Simulation summary

| Crystal | Space group | Case | Functional | Remark | Result |
|---|---|---|---|---|---|
| sphalerite (ZnS) | - | vanadium-for-zinc substitution, total spin moment of 2 μB in the +1 charge state and 3 μB in the 0 charge state | DD-r2SCAN | such barriers missed their lab check, and real ones can be far lower | activation barrier for capture of an electron at charge +1, Marcus model 1.10 eV; Eb,p (classical, CC diagram, q = 0 before capture) 1.00 eV; Marcus barrier height for hole trapping at the defect with charge 0 0.92 eV |
| amorphous indium-gallium oxide (2:1 In:Ga) | - | O atom (bonded to 3 In and 1 Ga at 1.91 to 2.27 Å), non-defective cell, melt-quench realization 5 | r2SCAN meta-GGA | such values missed their lab check; a learned potential made the glass | ¹⁷O C_Q -1.72 MHz; asymmetry ηQ of the quadrupole coupling tensor 0.14 |
| aqueous cleavage of the Si-O bond of Si-OH at a corner of the cube Si8O12, whose other corners bear H (a cluster model of SiO2) by acid hydrolysis with H3O⁺ | - | associative pathway, 3 additional explicit waters, etchant concentration 1 mol/L | ωB97M-V/C-PCM//B3LYP-D4 | this method missed its lab check; probably too high, as the hydronium must stay beside the bond | ΔG‡ at 25 °C (maximum rise in G from the reactants or any prior minimum) 93.2 kJ mol⁻¹; per-bond log10 TST rate (rate in s⁻¹) for 1 M etchant at T = 25 °C -3.5 |
| amorphous In-Ga-Zn-O (In:Ga:Zn = 5:1:6) | - | O atom (bonded to 2 In and 2 Zn; 3.45 Å from the defect) at an O vacancy (charge +2; the missing O was bonded to 2 In and 2 Zn; nearest metals In at 2.2 Å, Zn at 2.5 Å, Zn at 2.5 Å, Zn at 2.9 Å and Zn at 3.2 Å) | HSE06 on r2SCAN geometries | such values missed their lab check; a learned potential made the glass; includes a lasting rearrangement of the glass | ¹⁷O C_Q 1.83 MHz |
| cleavage of the Si–O bond by aqueous F⁻ in the Si(OSiH₃)F₂-OSiH₃ cluster model of SiO₂ | - | A-type (associative) path, +1 explicit H2O, 1 M etchant | ωB97M-V/SMD//B3LYP-D4 | this method missed its lab check; with so few waters the barrier may be far off | ΔG‡ at 25 °C (maximum rise in G from the reactants or any prior minimum) 85.9 kJ mol⁻¹; per-bond log10 TST rate (rate in s⁻¹) for 1 M etchant at T = 25 °C -2.3 |
| Al₂O₃(0001) (α phase, hydroxylated, terminal OH: 5.1 nm⁻², bridging OH: 5.1 nm⁻²) | - | Cl atom (bonded to Hf; one of 2 alike) of intact adsorbed HfCl4, adsorption density 0.73 nm⁻² | r2SCAN ΔSCF on r2SCAN+rVV10 geometries | its lab check passed, but had no case like this; a bond of the surface opens | BE(Cl 2p3/2) relative to E_vac of the surface prior to adsorption (single-line experimental calibration) 204.57 eV |
| hydroxylated w-ZnO(0001) with a bridging OH coverage of 5.6 nm⁻² | - | Zn atom (in CH3Zn; bonded to C, and to 2 O of the surface) of the adsorbed product of the step O-H* + ZnMe2 → O-ZnMe* + CH4, adsorption density 0.92 nm⁻² | PBEsol ΔSCF on r2SCAN+rVV10 geometries | its lab check passed, but had no case like this; the slab has an unscreened polarization field; the slab's own field lowers the top's lines by roughly 0.2 eV against the substrate's; its calibration, in a metal, may not carry over; the product may have lower forms | BE(Zn 2p3/2) relative to E_vac of the surface prior to adsorption (single-line experimental calibration) 1024.84 eV |
| aqueous SiH(OH)₂-SiH₃ + H₃O⁺ reaction (acid hydrolysis of the Si–Si bond in a cluster model of silicon) | - | 1 M etchant, 3 more waters treated explicitly, associative channel, distinct from the lowest-lying path found | ωB97M-V/SMD//B3LYP-D4 | this method missed its lab check; probably too high, as the hydronium must stay beside the bond | ΔG‡ at 25 °C (maximum rise in G from the reactants or any prior minimum) 149.6 kJ mol⁻¹ |
| AlH2I adsorbed on Al/Cu-terminated θ-CuAl2(101) | - | - | rev-vdW-DF2 | this method missed its lab check | adsorption energy ΔE_ads (exothermic negative) -1.61 eV; ΔEf (vs. Al(s), HI(g), H₂(g)) -1.67 eV |
| ordered Hf₀.₅Zr₀.₅O₂ | Cmmm | rhenium-for-hafnium substitution (Re_Hf) | r2SCAN with HSE06 band edges | the carriers may be the host's own; a charge may not be stable | lowest stable charge state q -3 e |
| Si₃₂C₁₆O₄₈H₃₂ model of organosilicate glass (SiCOH) in which one bridge in four is CH₂ | - | reaction Si-O + H2S → Si-SH + H-O of one molecule with one Si-O bond, at one 1.64 Å bond picked for a low transition state, with the attacked Si bonded to 3 O and 1 C, and the leaving O to 2 Si at an angle of 135° to the bond, before the molecule comes | r2SCAN+rVV10 | the glass is a bond-switching model | Bader charge on the attacked Si atom 3.15 e; Bader effective charge of the departing O atom -1.64 e |
| fragmentation of surface-bound Al(N(CH₃)₂)F into AlF and N(CH₃)₂ adsorbates on the aluminum-terminated (100) facet of NiAl | - | - | RPBE//rev-vdW-DF2 | - | activation energy from the adsorbed reactant 0.78 eV |
| m-ZrO₂ | - | fluorine-yttrium pair (F_O–Y_Zr), charge -1, spin 1/2, on the O site with 3 Zr at a mean 2.09 Å, about C1 symmetry, nucleus: F with 2 Zr at 2.18 to 2.24 Å, 1 Y at 2.24 Å and 1 O at 2.51 Å, part of the defect, 2.18 Å from the atom with the most spin | PBEsol on HSE06 geometries | in a test radical the isotropic part was over 25% off the all-electron value | a_iso(¹⁹F) 2.27 MHz; axial component b of the fluorine-19 hyperfine interaction (A∥ = a_iso + 2b) 6.61 MHz |
| a-InGaZnO₄ (6.9 OH/nm²) | - | band of the bend of OH bonded to Ga and In (the lower in wavenumber of 2 such; one mode per cell) at the reacting site before the step O-H* + O-SiMe2(NMe2)* → (O)2SiMe2* + HNMe2 (earlier: SiMe2(NMe2)2 binds at O-H and loses NMe2 as HNMe2), slab model with a cell area of 1.2 nm² | DFT (PBEsol) | not checked against measurements; one small patch, and a learned potential made the glass | out-of-plane IR intensity per cell 9.1 km/mol |
| gas-phase ion-pair formation e⁻ + P(NEtMe)2(OH) → P(NEtMe)2⁺ + OH⁻ + e⁻ | - | - | r2SCAN-D4//ωB97X-D3(BJ) | not checked against measurements | thermochemical threshold at 0 K 7.70 eV |
| interfacial S at coincident Ru(0001)/TaN(0001) (WC type, Ta-terminated) | - | 1 solute per 1.01 nm², 16:13 surface unit cell match, twist angle 13.9°, TaN strain 2.2% and 2.2% | RPBE | not checked against measurements; an idealized interface, with no sites tried inside the TaN | solute segregation energy to the lowest-energy site from a substitutional site in bulk Ru (negative if bound) -1.65 eV |